Calculated properties

With r2SCAN+rVV10 with HSE06 band edges, we obtain for monoclinic Nb2Se3(10-1) on top of monoclinic HfO2(10-1) (remark: this method failed a lab check: a barrier's change between two metals on one substrate) an electron barrier of 2.43 eV and a hole barrier of 3.24 eV.
With r2SCAN+rVV10 with HSE06 band edges, we obtain for R-3m Bi(01-12) on Ia-3 Lu2O3(100) (remark: this method failed a lab check: a barrier's change between two metals on one substrate) an electron barrier of 2.31 eV and a hole barrier of 3.41 eV.
Calculations on Cu(001)/Sr-terminated orthorhombic perovskite-type SrSnO3(010) with r2SCAN+rVV10 with HSE06 band edges yield an electron barrier of 0.57 eV.
Calculations on interfacial Y_Ti in TiSi(111)/Si(001) (2D concentration of 1.12×10¹⁴ atoms per cm²) with HSE06 (remark: an idealized interface; the same calculation in r2SCAN failed its lab check) yield an electron barrier of 0.54 eV and a hole barrier of 0.61 eV.
Calculations on a film of CaSi on Si(001), with Y segregation with r2SCAN with HSE06 band edges (remark: this method failed its lab check) yield an electron barrier of 0.55 eV and a hole barrier of 0.57 eV.
Calculations on Pb(111)/rutile-type MgF2(100) with r2SCAN+rVV10 with HSE06 band edges yield an electron barrier of 1.83 eV.
Calculations on cubic Pd(110) on top of cubic GaN(110) with r2SCAN+rVV10 with HSE06 band edges (remark: this method failed a lab check: a barrier's change between two metals on one substrate) yield an electron barrier of 1.26 eV and a hole barrier of 1.74 eV. Measurements on Pd on GaN find a Schottky barrier for electrons of 0.96 eV and a Schottky barrier for holes of 1.5 eV (p-type, chemically cleaned, air-exposed, SXPS).
With r2SCAN with hybrid band edges, we obtain for the amorphous Hf0.8Dy0.2O1.9/4H-SiC insulator-semiconductor interface (remark: a learned potential made the glass; this method failed a lab check: barrier for electrons; 4f levels left out) an electron barrier of 0.86 eV.